formula & case & theory & remark & result \\
\hline
the reaction Zn(acac)* → Zn* + acac* on Rh(111) & acac: acetylacetonate & rev-vdW-DF2 & this method puts whole depositions too far uphill & reaction energy (each species adsorbed separately) 0.03 eV \\
the reaction RuCl2* + H* → RuCl* + HCl* on Ru(0001) & - & optB88-vdW//rev-vdW-DF2 & this method puts whole depositions too far uphill & reaction energy (each species adsorbed separately) 1.63 eV \\
bare Si0.5Ge0.5(100), with buckled dimers (p(2×2)) & reaction AsH3 → AsH2* + H*, 1.22 nm² cell & r2SCAN+rVV10 & not checked against measurements; one random arrangement of the alloy & reaction energy (from the separated reactants to the adsorbed products) -1.79 eV \\
decomposition of adsorbed SiHF$_3$ to adsorbed SiHF$_2$ and adsorbed F on the silicon-terminated (10$\bar{1}$1) face of hexagonal MoSi$_2$ & - & optB88-vdW//rev-vdW-DF2 & not checked against measurements; the surface itself rearranges; a pose with a barely broken bond is lower & reaction energy (each species adsorbed separately) -0.01 eV \\
SiCl$_3$I* → SiCl$_2$I* + Cl* on Co/Si-terminated CoSi(100) & - & RPBE//rev-vdW-DF2 & not checked against measurements & reaction energy (each species adsorbed separately) -1.32 eV \\
step with initial state cyclo[C(CC)CCCHCHCH]* and final state CCHCHCHC(C)CC* on Mo (321) & - & rev-vdW-DF2 & not checked against measurements & reaction energy (each species adsorbed separately) 0.15 eV \\
H atom transfer from adsorbed CNH to the Si-terminated C54-TiSi$_2$(111) surface, leaving CN* & - & RPBE//rev-vdW-DF2 & not checked against measurements; the surface itself rearranges & reaction energy (each species adsorbed separately) 0.03 eV \\
Cu(111) (clean surface) & reaction [C4H9S]* + HfCp(NMe2)3 → NMe2* + [C4H9S]Hf(C5H5)(NMe2)2* (HfCp(NMe2)3 = (cyclopentadienyl)tris(dimethylamido)hafnium) at a full inhibitor layer of diethyl sulfide (bound by Et2S → C4H9S* + ½ H2; 2.7 per nm²), less one molecule per cell,, A = 1.48 nm² per cell & rev-vdW-DF2//r2SCAN+rVV10 & not checked against measurements & reaction energy (from the separated reactants to the adsorbed products) 0.57 eV \\
hydrogenated amorphous silicon, with 10% H (modelled as H12Si108) & reaction Si-Si + NH3 → Si-NH2 + H-Si of one molecule with one Si-Si bond, lowest found in a search over such bonds & PBE0-D3(BJ) on r2SCAN+rVV10 geometries & the same calculation in r2SCAN+rVV10 missed its lab check on reaction energies; a learned potential made the glass; some cells of the glass have a lower form; the energy may include a settling of the glass & reaction energy (from the free gas and the empty glass, negative if favourable) -1.63 eV \\
reaction Ir(EtCp)(CO)2* + O* → Ir(cyclo[C(CHCH3)CHCHCHCH])(CO)2* + OH* on Ir(111) & - & rev-vdW-DF2 & this method puts whole depositions too far uphill & reaction energy (each species adsorbed separately) -0.40 eV \\
the reaction HI* → H* + I* on N-terminated ε-TaN(10-11) & - & r2SCAN+rVV10//rev-vdW-DF2 & not checked against measurements & reaction energy (each species adsorbed separately) -2.71 eV \\
amorphous carbon-doped silicon oxide (SiCOH) with a methyl/Si molar ratio of two thirds (represented by Si$_{27}$C$_{18}$O$_{45}$H$_{54}$) & reaction Si-CH3 + H2S → Si-SH + CH4 of one molecule with one Si-CH3 bond, one bond chosen for product stability, 1.84 Å long, coordination 3 O + 1 C at the attacked Si and 3 H + 1 Si at the leaving C, angles to the bond at that C 110°, 111°, 111° & PBE0-D3(BJ) on r2SCAN+rVV10 geometries & the same calculation in r2SCAN+rVV10 missed its lab check on reaction energies; the glass is a bond-switching model & reaction energy (from the free gas and the empty glass, with the by-product removed to the gas, negative if favourable) -0.74 eV \\
a-SiO$_2$ with a surface OH coverage of 4.1 per nm² & reaction O-H* + MoCl5 → O-MoCl4* + HCl at a full inhibitor layer of (3-aminopropyl)triethoxysilane (bound by APTES + H* → SiC7H18NO2* + C2H6O; 1.4 per nm²), A = 1.45 nm² per cell & rev-vdW-DF2//r2SCAN+rVV10 & not checked against measurements; one patch of a glass that a learned potential made; the slab has a lower form & reaction energy (from the separated reactants to the adsorbed products) 0.25 eV \\
pristine TiN(100) & reaction Ru(PhEt)(Et-chd) → Ru(PhEt)* + Et-chd* (Ru(PhEt)(Et-chd) = (1-ethyl-1,4-cyclohexadiene)(ethylbenzene)ruthenium), A = 1.16 nm² per cell & rev-vdW-DF2//r2SCAN+rVV10 & not checked against measurements; other bonds change too & reaction energy (from the separated reactants to the adsorbed products) -1.82 eV \\
Cu$_2$O(100) model of the Cu native oxide, with 5.6 bridging OH sites per nm² & reaction OH* + aniline → NHPh* + H2O, A = 1.43 nm² per cell & optB88-vdW//r2SCAN+rVV10 & not checked against measurements & reaction energy (from the separated reactants to the adsorbed products) -0.85 eV; reaction energy (from the separated reactants to the separated products) -0.32 eV; desorption energy of the gaseous product 0.53 eV \\
reaction Al(EtCp)(CH3)* → Al(EtCp)* + CH3* on Al-terminated RuAl(100) & - & r2SCAN+rVV10//rev-vdW-DF2 & this method puts whole depositions too far uphill & reaction energy (each species adsorbed separately) 0.52 eV \\